Calculated properties

Within transition-state theory on ωB97M-V//r2SCAN+rVV10, the reaction O-H* + (O)2GaMe* → (O)3Ga* + CH4 (later ligand exchange; following O-H* + GaMe3 → O-GaMe2* + CH4 and then O-H* + O-GaMe2* → (O)2GaMe* + CH4; the grafted Ga is bonded to two O of the surface) on amorphous SiO₂ with 4.1 OH/nm² (cell cross-section 1.45 nm² parallel to the surface) (remark: r2SCAN+rVV10 missed its lab check on barriers; may be largely strain; one patch of a glass that a learned potential made) is found to have a log10 k (k in s⁻¹) at 100 °C of -19.7, a log10 k (k in s⁻¹) at 200 °C of -12.9, a log10 k (k in s⁻¹) at 300 °C of -8.6 and a log10 k (k in s⁻¹) at 400 °C of -5.5.

Within transition-state theory on r2SCAN+rVV10, the reaction H* + H* → H2(g) (recombinative desorption) at neighbouring atoms of two dimers in one row (Si-H and Ge-H) on Si(001)-(2×1), bare except at the reaction site (cell cross-section 2.36 nm² parallel to the surface) (remark: this method missed its lab check on barriers; the reference surface relaxed to a lower form) is found to have a log10 k (k in s⁻¹) at 400 °C of -0.5, a log10 k (k in s⁻¹) at 600 °C of 2.7, a log10 k (k in s⁻¹) at 800 °C of 4.7 and a log10 k (k in s⁻¹) at 1000 °C of 6.1.

The reaction SiHCl3(g) → SiCl3* + H* (dissociative adsorption) at two neighbouring rebonded atoms at a step's foot (bare Si and bare Si) on otherwise H-saturated Si(001)(2×1) containing rebonded SB steps (cell cross-section 4.73 nm² parallel to the surface) was studied in transition-state theory on r2SCAN+rVV10 (remark: this method missed its lab check on barriers), where its log10 k (s⁻¹) for barrier crossing from the adsorbed state, 800 °C equals 12.2 and its log10 k (s⁻¹) for barrier crossing from the adsorbed state, 1000 °C equals 12.2.